Calculated properties

formula; system; functional; remark; Gibbs energy of reaction at 25 °C [kJ/mol]
formation of HfF2Cl(OH) and Hf(OH)4 from HCl and Hf(OH)3(OHfF2(OH)) in an aqueous medium; 1 M in pure H2O, no dissociation, no explicit solvent waters; PBE0-D3(BJ)/SMD//B3LYP-D4; checked against only a few measurements; -18.8
the aqueous reaction NH2OH + H16OSi10 (SMILES O[SiH]1[SiH]2[SiH2][SiH]3[SiH2][SiH]([SiH2]2)[SiH2][SiH]1[SiH2]3) → H19NO2Si10 (SMILES NO[SiH](O)[SiH]1[SiH2][SiH]2[SiH2][SiH2][SiH2][SiH]([SiH2]2)[SiH2]1); undissociated molecules at 1 mol/L in pure water, no explicit solvent; r2SCAN-D4/SMD//B3LYP-D4; checked against only a few measurements; -47.2